formula  symmetry  case  theory  remark  result
rhombohedral Nb5Cr2  R-3m, rhombohedral  -  PET-OMat-S (machine-learned potential)  -  volume 16.4 Å³/atom
cubic Mn2RuSn  F-43m, cubic  ↑↑↓↓ spin order  GGA-PBEsol  -  max. atomic spin moment ms 2.827 μ_B
HfTa3Mo4  P4/mmm  -  GGA-PBEsol  -  volume 16.6 Å³/atom
hexagonal Mg2PdAl  P63/mmc, hexagonal  -  AM05  -  electronic DOS in a window of about ±0.2 eV centered on the Fermi energy 0.306 states/eV per atom
tetragonal MnFe2Pt2Ni5  P4/mmm, tetragonal  -  GGA-PBEsol  -  volume 11.9 Å³/atom
tetragonal Ca2Pd4As3Sb  P-4m2, tetragonal  -  WC  -  electronic DOS in a window of about ±0.2 eV centered on the Fermi energy 0.488 states/eV per atom
hexagonal Mg2LaZnAs3  P63/mmc, hexagonal  -  r²SCAN  -  hole eff. mass (directional harmonic avg.) 0.207 m_e
Ca4Pd4AlCd  Pmmm  -  GGA-PBEsol  -  volume 21.7 Å³/atom
rhombohedral InAl3BAs5  R3m, rhombohedral  applied [11-20]–[1-100] shear of +0.75%  GGA-PBEsol  -  theoretical E_gap 0.00 eV
hexagonal Mn4GeC2As  P-6m2, hexagonal  -  r²SCAN  doubtful  volume 11.4 Å³/atom
Sr2CrTaO6  P4/mbm  -  GGA-PBEsol  not the ground state  max. atomic spin moment ms 2.583 μ_B; relative energy E_rel (reference: I4/m ordering) 33.47 meV per atom
monoclinic CrPS2  C2/m, monoclinic  -  HSE12s  -  total magnetic moment per atom 0.00 Bohr magnetons per atom
monoclinic TaPt2S4Te2  C2/m, monoclinic  -  HSE  -  theoretical E_gap 0.00 eV
tetragonal CsBe4As3  P4/mmm, tetragonal  -  r²SCAN  -  volume 18.9 Å³/atom
C22H12S2  P21  +3% shear strain between [010] and [100]  r²SCAN+D3(BJ)  doubtful: the cells may differ in a second way, such as a distortion that only some of them made, so their differences needn't come from the stated change  electron effective mass 1.69 m_e
trigonal Hf4Si2CP  P-3m1, trigonal  -  GGA-PBEsol  -  lowest optical phonon frequency at Γ (imaginary shown as negative) 66.75 1/cm